* RhCu in Pm-3m: rVV10 bulk elastic modulus 175 GPa
* Sc4PSe3 in Pm-3m, -1% biaxial strain in the (111) plane: LDA (remark: doubtful) density of states within about 0.2 eV of the Fermi energy 0.450 states/eV per atom
* Mn2Bi in P4/nmm: PBEsol (remark: not the ground state; doubtful: two programs disagree under PBEsol) magnetic moment 1.7 Bohr magnetons per atom
* cubic ScAgZn2 in Fm-3m, #225: rSCAN cell volume per atom 16 A^3/atom
* MnFeAuC in P2/m: PBEsol magnetic moment 1.0 Bohr magnetons per atom
* monoclinic Rb2AcYTe2S2 in P2/m, #10: TM cell volume per atom 35 A^3/atom
* tetragonal NaLiSe in P4/nmm, #129: PBEsol (remark: without LO-TO splitting) highest Γ-point phonon frequency 404 cm⁻¹
* orthorhombic AuCu3 in Pmm2, #25: r2SCAN density of states within about 0.2 eV of the Fermi energy 0.294 states/eV per atom, mean carrier speed at the Fermi energy 8.958 10⁵ m/s
* orthorhombic KTlSeS in Ima2, #46, +2.25% strain applied along the [010] axis: PET-MAD-S 1.6 (machine-learned potential) cell volume per atom 28 A^3/atom
* CaInCl3 in Cmcm: HSE12+SOC calculated smallest direct gap 4.666 eV
* trigonal TaWSe3Te in P3m1, #156: r²SCAN+rVV10 (remark: without LO-TO splitting) highest Γ-point phonon frequency 293 cm⁻¹
* tetragonal ordered ZnS0.8Te0.2 in I-4, #82: r2SCAN one-third of the trace of the high-frequency dielectric tensor 5.980, polarization-averaged long-wavelength refractive index 2.445, birefringence n_∥ − n_⊥ relative to the optic axis -0.006
* monoclinic Ta2Nb2Au in C2/m, #12: r2SCAN cell volume per atom 18 A^3/atom
* TaNbCu3Al3 in P4mm, +3% biaxial strain in the (001) plane, other dimensions held: r2SCAN average nearest-neighbor distance 2.669 Å, shortest Cu nearest-neighbour distance 2.574 Å, longest Cu bond length in the first coordination shell 2.984 Å
* tetragonal Ba2Ca2Sb2O in I4/mmm, #139: HSE06 calculated smallest direct gap 1.016 eV
* SbPSSe2 in Cm: HSE06+D3(BJ) calculated band gap 0.5 eV
* monoclinic Ba2Fe2Rh2BiAs3 in C2, #5: r²SCAN+rVV10 cell volume per atom 22 A^3/atom
* rhombohedral GaAl6P2As5 in R3m, #160: PET-OMat-S (machine-learned potential) C44 36.42 GPa, Poisson's ratio (Hill) 0.255, empirical Vickers hardness estimate 6.210 GPa, speed of sound (longitudinal, polycrystalline) 5.992 km/s, v_t (polycrystal) 3.437 km/s, Debye characteristic temperature from elastic data 401.1 K
* hexagonal Nb3AlC2 in P63/mmc, #194: PBEsol density of states within about 0.4 eV of the Fermi energy 0.282 states/eV per atom
* SrCaS2 in R-3m: r²SCAN-L electron effective mass 0.44 mₑ
* Co2Al2GaSi in Imma: PBEsol lowest zone-center optical phonon frequency (negative if imaginary) 126.2 cm⁻¹
* Y2Sc2CAs2 in I4/mmm, on the lattice of Y2Sc2CSb2: HSE06 calculated band gap 0.0 eV
* rhombohedral ordered In0.5Al0.5P0.75Sb0.25 in R3m, #160: HSE06 lowest zone-center optical phonon frequency (negative if imaginary) 45.74 cm⁻¹
* zincblende BP in F-43m, #216, strained +1.5% in shear between [110] and [001]: HSE06 calculated band gap 1.9 eV; vs experiment: unstrained BP (F-43m): band gap 2.1 eV (indirect)